Task: estimate the HSE06 result for Bi2 La3 Li3 Sb2 (space group I-4) (remark: doubtful: it includes the strain energy of another functional's geometry).
Answer: ΔH_mix relative to La3Li3Bi4 (I-43d) and La3Li3Sb4 (I-43d) 2.742 meV per atom